When Pb₆Se₅ (lead selenide) (C2/m) is calculated with PET-OMat-S (machine-learned potential), the B_0 is 31 GPa.

We ran MN12-L on TaW₂Si₂C₅ (P3m1) and found that its electronic density of states near the Fermi level (within about 0.2 eV) is 0.272 states/eV per atom.

When SnO₂ (tin oxide) (Pbca) (under biaxial strain of +1% in the (001) plane) is calculated with HSE06 hybrid DFT (remark: without LO-TO splitting), the highest-frequency Γ mode without LO–TO splitting is 734 cm^-1. Experimentally, unstrained SnO2 (rutile, P42/mnm) has a highest zone-centre phonon of 776 cm⁻¹ (single crystal, B2g, Raman).

We ran DD-RSH-CAM on Pb6SiO8 (F-43m) and found that its theoretical VBM–CBM gap is 3.71 eV.

When ω-Nb ([1-100] axis strained by +3%, remaining dimensions unchanged) is calculated with HSE06 hybrid DFT, the theoretical VBM–CBM gap is 0.00 eV. In experiments on unstrained Nb (Im-3m), the band gap is 0 eV (a metal, no gap).

When Au3Zn (I4/mmm) is calculated with r2SCAN meta-GGA, the theoretical VBM–CBM gap is 0.00 eV.

When SnGe2Si2 (R3m) is calculated with HSE06 hybrid DFT (remark: doubtful: it includes the strain energy of another functional's geometry), the formation energy from the elements is 0.10 eV per atom.

When Zn₅Be₂S₄Se₃ (R3m) is calculated with DFT (PBEsol), the wavenumber of the lowest-lying optical phonon at the Brillouin zone centre (negative if imaginary) is 34.82 cm^-1, the average ε_∞ is 6.319, the Tr(κ_L)/3 at 300 K is 11.59 W m⁻¹ K⁻¹, the phonon thermal conductivity κ_ph in the plane normal to c at 300 K is 13.36 W m⁻¹ K⁻¹, the lattice contribution to the c-axis thermal conductivity at 300 K is 8.042 W m⁻¹ K⁻¹ and the κ_l,avg (300 K, no isotope scattering) is 12.13 W m⁻¹ K⁻¹.

When LaFe2Si (R-3m) is calculated with DFT (PBEsol), the longitudinal wave velocity of the polycrystalline aggregate is 5.168 km s⁻¹, the transverse elastic wave velocity in the polycrystal is 2.668 km s⁻¹ and the Debye temperature (elastic) is 340.8 K.

When HgAu₂SiSSe₃ (Cm) is calculated with r2SCAN meta-GGA (remark: without LO-TO splitting), the highest-frequency Γ mode without LO–TO splitting is 489 cm^-1.

We ran r2SCAN+SOC on Mg₆S₅Se (P-3m1) and found that its hole conductivity effective mass (directional harmonic mean) is 0.547 mₑ.

We ran r2SCAN meta-GGA on KGeNO (Pmmn) and found that its theoretical VBM–CBM gap is 2.01 eV.

When cubic Laves phase Cr₂Nb (under uniaxial strain of -1.2% in the [110] direction) is calculated with r2SCAN meta-GGA, the wavenumber of the lowest-lying optical phonon at the Brillouin zone centre (negative if imaginary) is 196.0 cm^-1.

We ran HSE06 hybrid DFT on SrCuGe3 (I4mm) and found that its B_0 is 67 GPa.

When A15 PtV₃ ([110] axis strained by +1.5%, remaining dimensions unchanged) is calculated with r2SCAN+SOC, the electronic density of states near the Fermi level (within about 0.2 eV) is 1.325 states/eV per atom, the energy difference ΔE with respect to the unstrained lattice is 3.547 meV/atom and the uniaxial stress (tension positive) is 5.435 GPa.

We ran PET-OMAD-S (machine-learned potential) on In3NPAs (Imm2) and found that its Voigt–Reuss–Hill shear modulus is 30.39 GPa, its isotropic Young's modulus in the Voigt–Reuss–Hill (VRH) scheme is 80.38 GPa, its Voigt-Reuss-Hill Poisson ratio ν_VRH is 0.323, its Vickers hardness (empirical model) is 4.589 GPa, its longitudinal wave velocity of the polycrystalline aggregate is 4.506 km s⁻¹ and its transverse elastic wave velocity in the polycrystal is 2.306 km s⁻¹.

When Mg4SnGeO8 (P3m1) is calculated with MACE-MPA-0 (machine-learned potential), the formation energy from the elements is -2.32 eV per atom.

We ran Stillinger-Weber (force field) on Cd₂Hg₂ZnS₅ (cadmium mercury zinc sulfide) (Imm2) and found that its wavenumber of the lowest-lying optical phonon at the Brillouin zone centre (negative if imaginary) is 43.31 cm^-1.

When Sr₂ZrAlO₆ (strontium zirconium aluminum oxide) (Fm-3m) is calculated with MACE-MPA-0 (machine-learned potential), the B_0 is 145 GPa.

When Mg₂CdHgTe₄ (magnesium cadmium mercury telluride) (P3m1) (under biaxial strain of +2% in the (0001) plane) is calculated with r2SCAN meta-GGA, the wavenumber of the lowest-lying optical phonon at the Brillouin zone centre (negative if imaginary) is 21.67 cm^-1.

We ran mBEEF on SnHfO₃ (tin hafnium oxide) (P2₁/m) (remark: doubtful) and found that its hole conductivity effective mass (directional harmonic mean) is 1.133 mₑ.

We ran HSE06 hybrid DFT on MnGa₂O₄ (manganese gallium oxide) (I-4) and found that its highest zone-center phonon frequency of the computed cell is 735.4 cm^-1.

We ran rVV10 on As₃PTe₆ (Pm) (remark: doubtful: the cells may differ in a second way, such as a distortion that only some of them made, so their differences needn't come from the stated change) and found that its atomic volume is 29.6 Å^3/atom.

We ran DFT-LDA on the Mg-La-Pd compound Mg₂LaPd₂ (Fmmm) and found that its atomic volume is 20.3 Å^3/atom.

When InAl2BN4 (P-42m) is calculated with DFT (PBEsol), the atomic volume is 10.2 Å^3/atom.

We ran DFT-LDA on GeAs₂Te₄ (R-3m) ([1-100] axis strained by -3.6%, remaining dimensions unchanged) (remark: without LO-TO splitting) and found that its highest-frequency Γ mode without LO–TO splitting is 205 cm^-1.

When Ru3Zn (Pmmm) is calculated with r2SCAN meta-GGA, the atomic volume is 13.5 Å^3/atom.

When BaClBr (P4/nmm) (fixed SrClBr cell) is calculated with HSE06 hybrid DFT, the theoretical VBM–CBM gap is 5.93 eV.

When CuSrSeF (P4/nmm) (under uniaxial strain of +2% in the [110] direction) is calculated with HSE06 hybrid DFT, the average transverse strain is -0.692 %.

When NaAgF₂ (sodium silver fluoride) (P2₁/m) (under uniaxial strain of +2% in the [100] direction) is calculated with DFT (PBEsol), the wavenumber of the lowest-lying optical phonon at the Brillouin zone centre (negative if imaginary) is 60.86 cm^-1.

When TaNb₃N₄ (tantalum niobium nitride) (Cm) is calculated with DFT (PBEsol), the atomic volume is 10.7 Å^3/atom.

When Zn₃CdSb₈ (zinc cadmium antimonide) (P1) is calculated with PET-OMat-S (machine-learned potential), the formation energy from the elements is 0.00 eV per atom.